{"compound": "Y3AlO6", "space_group": "#36", "method": "r²SCAN", "mean phonon frequency ⟨ω⟩ for Y atoms [cm^-1]": 195, "mean phonon frequency ⟨ω⟩ for Al atoms [cm^-1]": 478, "mean phonon frequency ⟨ω⟩ for O atoms [cm^-1]": 433}
{"compound": "strontium vanadate chlorapatite (Sr5V3O12Cl)", "method": "r²SCAN", "mean phonon frequency ⟨ω⟩ for Sr atoms [cm^-1]": 128, "mean phonon frequency ⟨ω⟩ for V atoms [cm^-1]": 427, "mean phonon frequency ⟨ω⟩ for O atoms [cm^-1]": 416, "mean phonon frequency ⟨ω⟩ for Cl atoms [cm^-1]": 145}
{"compound": "AlSiP", "space_group": "#156", "method": "r²SCAN", "mean phonon frequency ⟨ω⟩ for Al atoms [cm^-1]": 309, "mean phonon frequency ⟨ω⟩ for Si atoms [cm^-1]": 331, "mean phonon frequency ⟨ω⟩ for P atoms [cm^-1]": 307}
{"compound": "Rb2SeO4 (dirubidium selenate)", "space_group": "#62", "method": "r²SCAN", "mean phonon frequency ⟨ω⟩ for Rb atoms [cm^-1]": 79, "mean phonon frequency ⟨ω⟩ for Se atoms [cm^-1]": 328, "mean phonon frequency ⟨ω⟩ for O atoms [cm^-1]": 407}
{"compound": "Li2U3O7(PO4)2", "space_group": "I41/amd", "method": "r²SCAN", "mean phonon frequency ⟨ω⟩ for Li atoms [cm^-1]": 370, "mean phonon frequency ⟨ω⟩ for U atoms [cm^-1]": 149, "mean phonon frequency ⟨ω⟩ for P atoms [cm^-1]": 638, "mean phonon frequency ⟨ω⟩ for O atoms [cm^-1]": 448}
{"compound": "hafnium tin carbide MAX phase", "method": "r²SCAN", "mean phonon frequency ⟨ω⟩ for Hf atoms [cm^-1]": 142, "mean phonon frequency ⟨ω⟩ for Sn atoms [cm^-1]": 119, "mean phonon frequency ⟨ω⟩ for C atoms [cm^-1]": 562}
{"compound": "TiSnO4", "space_group": "I41md", "method": "r²SCAN", "mean phonon frequency ⟨ω⟩ for Ti atoms [cm^-1]": 274, "mean phonon frequency ⟨ω⟩ for Sn atoms [cm^-1]": 207, "mean phonon frequency ⟨ω⟩ for O atoms [cm^-1]": 449}
{"compound": "Ag3PdF7", "space_group": "#8", "method": "r²SCAN", "mean phonon frequency ⟨ω⟩ for Ag atoms [cm^-1]": 88, "mean phonon frequency ⟨ω⟩ for Pd atoms [cm^-1]": 261, "mean phonon frequency ⟨ω⟩ for F atoms [cm^-1]": 270}